Computed values

Task: estimate the DFT (LDA) result for a two-dimensional (2D) nanosheet of monoclinic F<sub>8</sub>Ge<sub>2</sub>Sn (space group C2/m) (1 layer).
Answer: ionization energy 7.33 eV

Q: What does DFT (r2SCAN) give for the (11-20) surface plane of trigonal AlGaN<sub>2</sub> (space group P3m1) (7.9 Å film)?
A: The ionization energy is 5.86 eV.

Q: What does r2SCAN+SOC give for the (001) surface plane of orthorhombic PbSr<sub>2</sub> (space group Pnma) (15.1 Å film)?
A: The ionization energy is 2.58 eV.

Task: estimate the HSE12 result for the (110) surface plane of orthorhombic CuS<sub>3</sub>ScSn (space group Cmc2<sub>1</sub>) (10.8 Å film).
Answer: ionization energy 5.79 eV